DFT results

At the DFT-HSE06 level, beta-germanium nitride in #176 (under biaxial strain of +1% in the (11-20) plane) shows an ε⊥ (normal to the (11-20) plane) of -0.793 %.

At the DFT-r2SCAN level, TaTiAl10 in R-3 (-1% biaxial strain in the (11-20) plane) shows an ε⊥ (normal to the (11-20) plane) of 0.682 %.

According to DFT-r2SCAN, SnGe2SeTe2 in #164 (under biaxial strain of +2% in the (11-20) plane) has an ε⊥ (normal to the (11-20) plane) of -1.121 %.

According to DFT-r2SCAN, NiCr2SnO6 in #146 (under biaxial strain of -1.5% in the (11-20) plane) has an ε⊥ (normal to the (11-20) plane) of 1.301 %.

At the DFT-HSE06 level, ordered Hg0.25Cd0.75S0.875Se0.125 in #156 (under biaxial strain of -1% in the (11-20) plane) shows an ε⊥ (normal to the (11-20) plane) of 1.060 %.

According to DFT-r2SCAN, IGZO (InGaZnO4) in #160 (under biaxial strain of -1.5% in the (11-20) plane) has an ε⊥ (normal to the (11-20) plane) of 1.655 %.

At the DFT-r2SCAN level, vanadium aluminum carbide MAX phase (under biaxial strain of -2.4% in the (11-20) plane) shows an ε⊥ (normal to the (11-20) plane) of 1.603 %.

At the DFT-r2SCAN level, Zr2AuGa3 in #166 (under biaxial strain of +1.2% in the (11-20) plane) shows an ε⊥ (normal to the (11-20) plane) of -0.826 %.